First-principles data

Crystal; Space group; Functional; Isotropic aggregate VS [km/s]; ΘD (elastic) [K]
WNb3; No. 10; LDA; 1.992; 263.0